Calculations on an interstitial H atom in Ru3IrTe8 in P2/m, monoclinic with r2SCAN meta-GGA yield a change in cell volume induced by one extra hydrogen atom of 6.5 Å3 and a change in the cell's net magnetic moment due to a single hydrogen interstitial of 0.00 μB.
With r2SCAN meta-GGA, we obtain for interstitial H in FeAl3 in P42/mnm a change in cell volume induced by one extra hydrogen atom of 1.4 Å3 and a change in the cell's net magnetic moment due to a single hydrogen interstitial of 1 μB.
With r2SCAN meta-GGA, we obtain for an interstitial H atom in NiGaSi in F-43m, cubic (remark: in a cell of 12 atoms) a change in cell volume induced by one extra hydrogen atom of 2.9 Å3.
Calculations on an interstitial H atom in InAl3N4 in Pmn21, orthorhombic with r2SCAN meta-GGA yield a change in cell volume induced by one extra hydrogen atom of 8.4 Å3 and a change in the cell's net magnetic moment due to a single hydrogen interstitial of 0.97 μB.
With r2SCAN meta-GGA, we obtain for an interstitial H atom in B1 tantalum carbide a change in cell volume induced by one extra hydrogen atom of 3.9 Å3 and a change in the cell's net magnetic moment due to a single hydrogen interstitial of 0.00 μB.
With r2SCAN meta-GGA, we obtain for an interstitial H atom in PtSnTe in P213, cubic a change in cell volume induced by one extra hydrogen atom of 6.8 Å3 and a change in the cell's net magnetic moment due to a single hydrogen interstitial of 0.00 μB.
With r2SCAN meta-GGA, we obtain for an interstitial H atom in zirconium(IV) nitride in C2/m, monoclinic a change in cell volume induced by one extra hydrogen atom of -0.6 Å3 and a change in the cell's net magnetic moment due to a single hydrogen interstitial of 0.00 μB.
With r2SCAN meta-GGA, we obtain for an interstitial H atom in Cd2ZnBeTe4 in I-4, tetragonal a change in cell volume induced by one extra hydrogen atom of 4.9 Å3 and a change in the cell's net magnetic moment due to a single hydrogen interstitial of 0.00 μB.
With r²SCAN+rVV10, we obtain for interstitial H in CdAl2SnAs4 in I-4 a change in cell volume induced by one extra hydrogen atom of 16.0 Å3 and a change in the cell's net magnetic moment due to a single hydrogen interstitial of 0.00 μB.
Calculations on interstitial H in antifluorite Mg2Sn in Fm-3m with r2SCAN meta-GGA yield a change in cell volume induced by one extra hydrogen atom of 3.3 Å3 and a change in the cell's net magnetic moment due to a single hydrogen interstitial of 0.00 μB.
Calculations on an interstitial H atom in Al15CrN16 in P3m1, trigonal with r2SCAN meta-GGA yield a change in cell volume induced by one extra hydrogen atom of 0.7 Å3 and a change in the cell's net magnetic moment due to a single hydrogen interstitial of 0.01 μB.
With r2SCAN meta-GGA, we obtain for an interstitial H atom in MgWN2 in R3m, rhombohedral a change in cell volume induced by one extra hydrogen atom of 4.3 Å3 and a change in the cell's net magnetic moment due to a single hydrogen interstitial of 0.00 μB.
With r2SCAN meta-GGA, we obtain for an interstitial H atom in FeCo2Ge4 in C2/m, monoclinic (remark: in a cell of 14 atoms) a change in cell volume induced by one extra hydrogen atom of 6.0 Å3.
Calculations on an interstitial H atom in Ni9RuCu2 in P-3m1, trigonal with r2SCAN meta-GGA yield a change in cell volume induced by one extra hydrogen atom of 2.1 Å3 and a change in the cell's net magnetic moment due to a single hydrogen interstitial of -0.63 μB.
With r2SCAN meta-GGA, we obtain for an interstitial H atom in antifluorite magnesium silicide a change in cell volume induced by one extra hydrogen atom of 1.5 Å3 and a change in the cell's net magnetic moment due to a single hydrogen interstitial of 0.00 μB.
With r2SCAN meta-GGA, we obtain for interstitial H in NaZr2N3 in P-3m1 a change in cell volume induced by one extra hydrogen atom of 0.3 Å3 and a change in the cell's net magnetic moment due to a single hydrogen interstitial of 0.00 μB.